Computed values

Calculations on gaseous ZrF(OH)⁻ (doublet, anion of: fluoro(hydroxo)zirconium) with ωB97X-D3(BJ) yield a harmonic frequency 1 of 6 (lowest to highest) of 42 1/cm, a harmonic frequency 2 of 6 (lowest to highest) of 303 1/cm, a harmonic frequency 3 of 6 (lowest to highest) of 318 1/cm, a harmonic frequency 4 of 6 (lowest to highest) of 545 1/cm, a harmonic frequency 5 of 6 (lowest to highest) of 610 1/cm and a harmonic frequency 6 of 6 (lowest to highest) of 4037 1/cm.